First-principles data

Task: estimate the HSE06 on r2SCAN geometries result for Ge-doped InAs (F-43m, 5.6×10²⁰ cm⁻³, 3.12% of As sites substituted) (periodic dopant array, charge state q = 0, cell fixed to the undoped r2SCAN+rVV10 lattice, no SOC) (remark: not checked against measurements).
Answer: E_F depth below E_V (undoped host in the RBA, same hole density p) 0.190 eV and rigid-band density of states at the Fermi level of the undoped host at the same hole concentration 4.5e+21 per eV per cm³

Q: What does PBE0-D3(BJ)//ωB97X-D3(BJ) give for MoO2F2 + SiH4 → MoO(SiH3)(OH)F2 (addition, gas phase) (remark: not checked against measurements)?
A: The enthalpy of reaction at 298 K is 36.6 kJ/mol.

Task: estimate the RPBE on rescaled r2SCAN geometries (VASP) result for substitutional Ir solute on the Al site at a coherent (111) twin boundary in Al (aluminium) (Fm-3m) (remark: not checked against measurements).
Answer: E_seg at the site nearest the fault plane, negative for binding 0.008 eV and minimum segregation energy among sites near the fault, negative if attractive -0.027 eV

Q: What does HSE06 give for the V(La) defect in hexagonal lanthanum sesquioxide (P-3m1) (charge -2, spin 1/2, about Cs symmetry, nucleus: La with 7 O at 2.33 to 2.78 Å, 2.78 Å from the atom with the most spin) (remark: this charge is never the stable one; the state is in doubt; the isotropic part lacks core polarization)?
A: The smallest-magnitude principal value of the ¹³⁹La hyperfine tensor is -5.43 MHz, the principal ¹³⁹La hyperfine coupling of second-largest magnitude is -6.00 MHz and the principal ¹³⁹La hyperfine coupling of largest magnitude is 7.92 MHz.

Q: What does LDA + Kubo-Greenwood on PBEsol geometries give for Al randomly substituted for Ti in TiAl (titanium monoaluminide) (P4/mmm) (Ti-site fraction 6%, overall site fraction 2.9/100, no phonons, direction-averaged) (remark: not checked against measurements)?
A: The residual electrical resistivity is 42.3 μΩ cm and the residual electrical resistivity normalized by defect concentration is 14 μΩ cm per % of sites.

Task: estimate the DD-RSH-CAM result for C on N's site in GaAl7N8 (Cm) (an ordered alloy, on the 2a site with 3 Al + 1 Ga neighbours at a mean 1.91 Å) (remark: this method missed its lab check on levels).
Answer: PL FWHM (300 K, electron capture, initial charge 0) 0.61 eV

Q: What does HISS give for F on O's site in amorphous Ga2O3 (at an O site originally bonded to Ga at 1.82 Å, Ga at 1.84 Å, Ga at 1.89 Å) (remark: a learned potential made the glass; not checked against measurements; one site in one model; the ion has left its site, so it's more like an interstitial near a neutral vacancy)?
A: The trap depth E_c − E_t (+1/-1) is 0.33 eV.

Task: estimate the r2SCAN result for N(i)-O(i) in Si (elemental silicon) (in the q = +1 charge state) (remark: such values missed their lab check; one k-point can split like atoms by about 0.3 eV; the frozen core may make Si's shifts 10 to 20% too large).
Answer: mean Si 2p BE shift vs. defect-free bulk in the initial-state approximation (2 atoms 4.1 Å from the defect centre, higher-valued of 2 groups at this distance) 0.23 eV, Si 2p binding-energy shift from the defect-free crystal in the initial-state approximation (average of 2 atoms 4.2 Å from the defect center) 0.23 eV, Si 2p binding energy shift from the defect-free crystal in the initial-state approximation, for one atom 4.7 Å from the defect centre (lower value of 2 site types at this distance) 0.38 eV and initial-state ΔE_B(Si 2p) w.r.t. perfect crystal (one atom at r = 4.7 Å from defect center, higher-valued of 2 site types at this r) 0.52 eV

Q: What does rev-vdW-DF2 give for the dissociation of N(CH3)2* into CH3NCH2* and H* on N-terminated ε-TaN(10-11) (remark: this method missed its lab check)?
A: The E_TS − E_IS, with the adsorbed reactant as initial state is 0.94 eV.

Task: estimate the r2SCAN result for an O atom (bonded to 3 In and 1 Zn; 2.72 Å from the defect) at interstitial H (charge +1; as a hydroxyl; nearest metals Zn at 2.3 Å, Zn at 2.5 Å, In at 2.5 Å, In at 2.7 Å and In at 2.9 Å) in amorphous 5:1:6 indium-gallium-zinc oxide (remark: not checked against measurements; a learned potential made the glass; without the cell's charged background, about 0.2 eV higher per unit of positive charge; with the core hole its sign may differ).
Answer: initial-state O 1s core-level shift (CLS) from the mean O binding energy in the defect-free film 0.47 eV and initial-state contribution to the O 1s binding energy shift, referenced to the same atom with no defect present 0.10 eV

Q: What does HSE06+rVV10 on r2SCAN+rVV10 geometries give for a single Nb adatom on freestanding graphene with a six-atom vacancy where one complete ring is removed (remark: the same calculation in r2SCAN+rVV10 missed its lab check)?
A: The binding energy at the global-minimum site with respect to the free atom, positive if bound is 9.12 eV and the ΔE at the most stable site, relative to an adatom on the defect-free sheet is -7.92 eV.

Q: What does RPBE give for GaN (gallium mononitride) (P63mc) (WZ, uniaxial strain ⊥ (10-10), laterally clamped)?
A: The true tensile stress at 1.2% strain is 3.63 GPa, the true tensile stress at 3% strain is 8.72 GPa, the true tensile stress at 6% strain is 16.3 GPa, the true tensile stress at 9% strain is 22.5 GPa, the true tensile stress at 12% strain is 27.1 GPa and the true tensile stress at 15% strain is 29.0 GPa.